DFT results

Zr3NbS8 in R-3m; HSE12s; calculated band gap: 0.00 eV
RbAlF2Cl2 in P4/mmm; GW (G0W0 from HSE06); calculated band gap: 8.83 eV
cesium sodium cadmium antimonide CsNaCd$_2$Sb$_2$ in P-3m1, No. 164, (11-20)-oriented surface, 12.1 Å film; r2SCAN+D3(BJ)-ATM; calculated band gap: 0.78 eV
intermetallic V$_3$Rh$_2$Pt in P4/mmm, No. 123, (110)-oriented surface, 7.6 Å film; r2SCAN+rVV10+SOC; calculated band gap: 0.00 eV
intermetallic MgHf$_2$Zr in P4mm, No. 99, (110)-oriented surface, 10.9 Å film; r2SCAN; calculated band gap: 0.00 eV
ScSbSe$_3$ in P2$_1$/m, No. 11, two-dimensional crystal, 1 layer; rVV10; calculated band gap: 0.87 eV
YbNi2P2 in I4/mmm, (100) surface, 5.8 Å film; HSE06; calculated band gap: 0.00 eV
Rb$_2$PdF$_3$Cl in Amm2, No. 38, (110)-oriented surface, 5.3 Å film; r2SCAN; calculated band gap: 1.82 eV